Calculated properties

DFT-r2SCAN gives silver copper rhodium oxide (Ag3CuRh2O6) (C2/m) a degree of elongation of the equilibrium particle shape of 1.26, a degree of flatness of the equilibrium particle shape of 1.01, a Wulff-shape surface energy Σγ_hkl A_hkl/ΣA_hkl of 1.12 J/m², a nanoparticle formation energy (size 5 nm) of -0.552 eV/atom and an equilibrium morphology sphericity of 0.89.
DFT-r2SCAN gives yttrium indium oxide (Y6In2O) (Fm-3m) a degree of elongation of the equilibrium particle shape of 1, a degree of flatness of the equilibrium particle shape of 1, a largest {hkl} Wulff area fraction of 71 %, a Wulff-shape surface energy Σγ_hkl A_hkl/ΣA_hkl of 0.93 J/m², a nanoparticle formation energy (size 5 nm) of -0.799 eV/atom and an equilibrium morphology sphericity of 0.92.
r2SCAN+rVV10 predicts that potassium tantalum telluride (K3TaTe4) (Pnma) has a degree of elongation of the equilibrium particle shape of 1.07, a degree of flatness of the equilibrium particle shape of 1.02, a largest {hkl} Wulff area fraction of 30 %, a Wulff-shape surface energy Σγ_hkl A_hkl/ΣA_hkl of 0.25 J/m², a nanoparticle formation energy (size 5 nm) of -0.867 eV/atom and an equilibrium morphology sphericity of 0.95.
r2SCAN+rVV10 gives TlNbO3 (P4mm) (remark: with most of the surface rearranged) a degree of elongation of the equilibrium particle shape of 1 and a nanoparticle formation energy (size 5 nm) of -2.229 eV/atom.
DFT-r2SCAN predicts that Cs2Zr27Bi18N18 (P-6m2) (remark: with most of the surface rearranged) has a degree of elongation of the equilibrium particle shape of 1, a degree of flatness of the equilibrium particle shape of 4.93, a largest {hkl} Wulff area fraction of 73 %, a Wulff-shape surface energy Σγ_hkl A_hkl/ΣA_hkl of 0.27 J/m² and a nanoparticle formation energy (size 5 nm) of -1.093 eV/atom.
DFT-r2SCAN predicts that yttrium zirconium nitride (YZr4N4) (I4/m) has a degree of elongation of the equilibrium particle shape of 1.05, a degree of flatness of the equilibrium particle shape of 1, a largest {hkl} Wulff area fraction of 58 %, a Wulff-shape surface energy Σγ_hkl A_hkl/ΣA_hkl of 1.52 J/m², a nanoparticle formation energy (size 5 nm) of -1.542 eV/atom and an equilibrium morphology sphericity of 0.83.
DFT-r2SCAN gives Sr2Cu2CoO2S2 (I4/mmm) a degree of elongation of the equilibrium particle shape of 1, a degree of flatness of the equilibrium particle shape of 1.18, a largest {hkl} Wulff area fraction of 45 %, a Wulff-shape surface energy Σγ_hkl A_hkl/ΣA_hkl of 0.78 J/m², a nanoparticle formation energy (size 5 nm) of -1.467 eV/atom and an equilibrium morphology sphericity of 0.95.
DFT-r2SCAN gives Ba2MgTeO6 (R-3m) a degree of elongation of the equilibrium particle shape of 1.48, a degree of flatness of the equilibrium particle shape of 1, a largest {hkl} Wulff area fraction of 70 %, a Wulff-shape surface energy Σγ_hkl A_hkl/ΣA_hkl of 1.00 J/m², a nanoparticle formation energy (size 5 nm) of -2.383 eV/atom and an equilibrium morphology sphericity of 0.88.
r2SCAN+rVV10 predicts that cesium nickel tin telluride (CsNi25Sn5Te10) (P4/m) has a degree of elongation of the equilibrium particle shape of 1.
r2SCAN+rVV10 predicts that CsHf4Ti2Si10Te2 (Amm2) has a degree of elongation of the equilibrium particle shape of 1.06, a degree of flatness of the equilibrium particle shape of 3.67, a largest {hkl} Wulff area fraction of 66 %, a Wulff-shape surface energy Σγ_hkl A_hkl/ΣA_hkl of 0.72 J/m², a nanoparticle formation energy (size 5 nm) of -0.523 eV/atom and an equilibrium morphology sphericity of 0.68.
DFT-r2SCAN gives KSc17Se25 (P1) a degree of elongation of the equilibrium particle shape of 1.05, a degree of flatness of the equilibrium particle shape of 5.82, a largest {hkl} Wulff area fraction of 74 %, a Wulff-shape surface energy Σγ_hkl A_hkl/ΣA_hkl of 0.20 J/m² and a nanoparticle formation energy (size 5 nm) of -1.858 eV/atom.
r2SCAN+rVV10 gives the Li-Zn-Ga compound LiZn4Ga (P2_1/m) a degree of elongation of the equilibrium particle shape of 1.01, a degree of flatness of the equilibrium particle shape of 1.19, a largest {hkl} Wulff area fraction of 24 %, a Wulff-shape surface energy Σγ_hkl A_hkl/ΣA_hkl of 0.87 J/m², a nanoparticle formation energy (size 5 nm) of -0.009 eV/atom and an equilibrium morphology sphericity of 0.92.
r2SCAN+rVV10 predicts that chalcopyrite CuInS2 (I-42d) has a degree of elongation of the equilibrium particle shape of 1.19, a degree of flatness of the equilibrium particle shape of 1, a largest {hkl} Wulff area fraction of 40 %, a Wulff-shape surface energy Σγ_hkl A_hkl/ΣA_hkl of 0.69 J/m², a nanoparticle formation energy (size 5 nm) of -0.517 eV/atom and an equilibrium morphology sphericity of 0.93.
DFT-r2SCAN predicts that Sc6Ta3C6S2Br (P63/mmc) has a degree of elongation of the equilibrium particle shape of 1, a degree of flatness of the equilibrium particle shape of 4.28, a largest {hkl} Wulff area fraction of 70 %, a Wulff-shape surface energy Σγ_hkl A_hkl/ΣA_hkl of 0.76 J/m², a nanoparticle formation energy (size 5 nm) of -1.107 eV/atom and an equilibrium morphology sphericity of 0.64.
DFT-r2SCAN gives Nb3W5 (Im-3m) a degree of elongation of the equilibrium particle shape of 1, a degree of flatness of the equilibrium particle shape of 1, a Wulff-shape surface energy Σγ_hkl A_hkl/ΣA_hkl of 3.22 J/m², a nanoparticle formation energy (size 5 nm) of 0.367 eV/atom and an equilibrium morphology sphericity of 0.96.
DFT-r2SCAN predicts that erbium rhodium boride (ErRh4B4) (Ccce) has a degree of elongation of the equilibrium particle shape of 1.05, a degree of flatness of the equilibrium particle shape of 1.01, a largest {hkl} Wulff area fraction of 28 %, a Wulff-shape surface energy Σγ_hkl A_hkl/ΣA_hkl of 1.93 J/m², a nanoparticle formation energy (size 5 nm) of -0.475 eV/atom and an equilibrium morphology sphericity of 0.96.
DFT-r2SCAN gives zirconium gallium carbide (Zr4GaC3) (P6_3/mmc) a degree of elongation of the equilibrium particle shape of 1.13, a degree of flatness of the equilibrium particle shape of 1, a largest {hkl} Wulff area fraction of 56 %, a Wulff-shape surface energy Σγ_hkl A_hkl/ΣA_hkl of 2.08 J/m², a nanoparticle formation energy (size 5 nm) of -0.684 eV/atom and an equilibrium morphology sphericity of 0.91.
DFT-r2SCAN predicts that lithium niobium oxide (LiNb3O6) (P6_3/mcm) has a degree of elongation of the equilibrium particle shape of 1.
r2SCAN+U predicts that brownmillerite Ca2Fe2O5 has a degree of elongation of the equilibrium particle shape of 1.12, a degree of flatness of the equilibrium particle shape of 1.06, a Wulff-shape surface energy Σγ_hkl A_hkl/ΣA_hkl of 1.32 J/m², a nanoparticle formation energy (size 5 nm) of -2.323 eV/atom and an equilibrium morphology sphericity of 0.96.
DFT-r2SCAN predicts that silver manganese selenide (AgMn4Se8) (F-43m) has a degree of elongation of the equilibrium particle shape of 1, a degree of flatness of the equilibrium particle shape of 1, a Wulff-shape surface energy Σγ_hkl A_hkl/ΣA_hkl of 0.24 J/m² and a nanoparticle formation energy (size 5 nm) of -0.569 eV/atom.
DFT-r2SCAN gives Zr5CSb3 (Pnma) a degree of elongation of the equilibrium particle shape of 1.1, a degree of flatness of the equilibrium particle shape of 1.19, a largest {hkl} Wulff area fraction of 29 %, a Wulff-shape surface energy Σγ_hkl A_hkl/ΣA_hkl of 1.02 J/m², a nanoparticle formation energy (size 5 nm) of -0.510 eV/atom and an equilibrium morphology sphericity of 0.93.
r2SCAN+rVV10 gives tantalum vanadium selenide (TaV3Se8) (P-6m2) a degree of elongation of the equilibrium particle shape of 1, a degree of flatness of the equilibrium particle shape of 4.33, a largest {hkl} Wulff area fraction of 54 %, a Wulff-shape surface energy Σγ_hkl A_hkl/ΣA_hkl of 0.39 J/m² and a nanoparticle formation energy (size 5 nm) of -0.774 eV/atom.
DFT-r2SCAN predicts that magnesium hafnium nitride (MgHf3N4) (I4/mmm) has a degree of elongation of the equilibrium particle shape of 1, a degree of flatness of the equilibrium particle shape of 1.05, a Wulff-shape surface energy Σγ_hkl A_hkl/ΣA_hkl of 1.64 J/m², a nanoparticle formation energy (size 5 nm) of -1.641 eV/atom and an equilibrium morphology sphericity of 0.82.
r2SCAN+rVV10 gives Hg2CdTeSe2 (Cmc2_1) a degree of elongation of the equilibrium particle shape of 1.42, a degree of flatness of the equilibrium particle shape of 1.05, a largest {hkl} Wulff area fraction of 26 %, a Wulff-shape surface energy Σγ_hkl A_hkl/ΣA_hkl of 0.32 J/m², a nanoparticle formation energy (size 5 nm) of -0.257 eV/atom and an equilibrium morphology sphericity of 0.91.
r2SCAN+rVV10 predicts that Sc5SiTe5 (C2/m) has a degree of elongation of the equilibrium particle shape of 1.13, a degree of flatness of the equilibrium particle shape of 1.09, a largest {hkl} Wulff area fraction of 36 %, a Wulff-shape surface energy Σγ_hkl A_hkl/ΣA_hkl of 0.62 J/m², a nanoparticle formation energy (size 5 nm) of -1.168 eV/atom and an equilibrium morphology sphericity of 0.83.
DFT-r2SCAN gives titanium zinc oxide (Ti4Zn2O) (Fd-3m) a degree of elongation of the equilibrium particle shape of 1, a degree of flatness of the equilibrium particle shape of 1, a Wulff-shape surface energy Σγ_hkl A_hkl/ΣA_hkl of 1.93 J/m², a nanoparticle formation energy (size 5 nm) of -0.766 eV/atom and an equilibrium morphology sphericity of 0.98.
DFT-r2SCAN predicts that titanium oxide (Ti17O32) (Imm2) has a degree of elongation of the equilibrium particle shape of 1.32, a degree of flatness of the equilibrium particle shape of 1.05, a largest {hkl} Wulff area fraction of 44 %, a Wulff-shape surface energy Σγ_hkl A_hkl/ΣA_hkl of 0.82 J/m², a nanoparticle formation energy (size 5 nm) of -3.201 eV/atom and an equilibrium morphology sphericity of 0.86.
DFT-r2SCAN predicts that Pb2Sc14N10S3 (P-6m2) has a degree of elongation of the equilibrium particle shape of 1 and a largest {hkl} Wulff area fraction of 97 %.
DFT-r2SCAN gives iota-phase Ce7O12 a degree of elongation of the equilibrium particle shape of 1, a degree of flatness of the equilibrium particle shape of 1.09, a Wulff-shape surface energy Σγ_hkl A_hkl/ΣA_hkl of 0.83 J/m², a nanoparticle formation energy (size 5 nm) of -3.637 eV/atom and an equilibrium morphology sphericity of 0.86.
DFT-r2SCAN gives Ta6S (C2/c) a degree of elongation of the equilibrium particle shape of 1.01, a degree of flatness of the equilibrium particle shape of 1.11, a largest {hkl} Wulff area fraction of 20 %, a Wulff-shape surface energy Σγ_hkl A_hkl/ΣA_hkl of 2.23 J/m², a nanoparticle formation energy (size 5 nm) of -0.015 eV/atom and an equilibrium morphology sphericity of 0.95.
DFT-r2SCAN predicts that rubidium barium niobium oxide (RbBa4Nb13O22) (P4/nmm) has a degree of elongation of the equilibrium particle shape of 1, a degree of flatness of the equilibrium particle shape of 8.53, a largest {hkl} Wulff area fraction of 81 %, a Wulff-shape surface energy Σγ_hkl A_hkl/ΣA_hkl of 0.36 J/m² and an equilibrium morphology sphericity of 0.47.
DFT-r2SCAN gives titanium niobium nitride (TiNbN2) (P4/mmm) a degree of elongation of the equilibrium particle shape of 1.1, a degree of flatness of the equilibrium particle shape of 1, a largest {hkl} Wulff area fraction of 69 %, a Wulff-shape surface energy Σγ_hkl A_hkl/ΣA_hkl of 1.35 J/m², a nanoparticle formation energy (size 5 nm) of -1.394 eV/atom and an equilibrium morphology sphericity of 0.81.